{"compound": "TaNb₃Se₈", "space_group": "P3m1", "system": "neutral Taᵢ defect, 36-atom cell, from the pure elements", "method": "PBE+D3(BJ)", "defect formation energy [eV]": -0.90}
{"compound": "ReAg₂Cl₆", "space_group": "R-3", "system": "neutral v(Re) defect, 36-atom cell, from the pure elements", "method": "r2SCAN+rVV10", "remark": "not the ground state; doubtful: it includes the strain energy of another functional's geometry", "defect formation energy [eV]": 3.66}
{"compound": "Ga₃Al₂P₅", "space_group": "Cm", "system": "neutral Al(Ga) defect (site 1 of 3), 30-atom cell, from the pure elements", "method": "PET-OMat-S (machine-learned potential)", "defect formation energy [eV]": -0.41}
{"compound": "TaWS₂Se₂", "space_group": "P3m1", "system": "neutral v(Se) defect (next to 3 W), 24-atom cell, from the pure elements", "method": "PET-OMat-S (machine-learned potential)", "remark": "doubtful: it includes the strain energy of another functional's geometry", "defect formation energy [eV]": 3.02}
{"compound": "Zn₃SSe₂", "space_group": "P3m1", "system": "neutral v(S) defect, 24-atom cell, from the pure elements", "method": "GGA-PBE", "defect formation energy [eV]": 3.52}
{"compound": "MgInAlO₄", "space_group": "Imma", "system": "neutral v(Al) defect, 28-atom cell, from the pure elements", "method": "GGA-PBEsol", "defect formation energy [eV]": 11.33}
{"compound": "NbWS4", "space_group": "P-6m2", "system": "neutral W vacancy, 24-atom cell, from the pure elements", "method": "r2SCAN meta-GGA", "remark": "doubtful: it includes the strain energy of another functional's geometry", "defect formation energy [eV]": 6.38}
{"compound": "Hf₂Ti₄C₃N₃", "space_group": "C2", "system": "neutral v(Ti) defect (site 1 of 2), 36-atom cell, from the pure elements", "method": "PET-MAD-S 1.6 (machine-learned potential)", "defect formation energy [eV]": 5.64}
{"compound": "TaWS₄", "space_group": "P-6m2", "system": "neutral v(S) defect (next to 3 W), 24-atom cell, from the pure elements", "method": "r2SCAN+D3(BJ)", "defect formation energy [eV]": 3.89}
{"compound": "InGaSe₂", "space_group": "P4/mmm", "system": "neutral Ga(In) defect, 32-atom cell, from the pure elements", "method": "MACE-MPA-0 (machine-learned potential)", "defect formation energy [eV]": 0.06}
{"compound": "Al₂TaNbN₄O₂", "space_group": "P1", "system": "neutral v(N) defect (site 1 of 4), 30-atom cell, from the pure elements", "method": "MACE-MPA-0 (machine-learned potential)", "defect formation energy [eV]": 3.76}
{"compound": "Rh₃Al", "space_group": "P6₃/mmc", "system": "neutral v(Rh) defect, 24-atom cell, Rh-rich", "method": "SCAN", "remark": "doubtful: it includes the strain energy of another functional's geometry", "defect formation energy [eV]": 1.82}
{"compound": "Sc₄InAl₃N₈", "space_group": "C2/m", "system": "neutral Hᵢ defect, 48-atom cell, from the pure elements", "method": "revPBE", "remark": "doubtful: it includes the strain energy of another functional's geometry", "defect formation energy [eV]": 1.73}
{"compound": "InGaP2", "space_group": "Pm", "system": "neutral Ga vacancy (site 3 of 3), 24-atom cell, from the pure elements", "method": "optB88-vdW", "remark": "doubtful: it includes the strain energy of another functional's geometry", "defect formation energy [eV]": 3.32}
{"compound": "schafarzikite-type zinc antimonite", "system": "neutral Liᵢ defect, 28-atom cell, from the pure elements", "method": "SevenNet-0 (machine-learned potential)", "defect formation energy [eV]": -0.88}
{"compound": "SnSi₇", "space_group": "P-43m", "system": "neutral v(Sn) defect, 32-atom cell, Sn-rich", "method": "GGA-PBE", "defect formation energy [eV]": 3.20}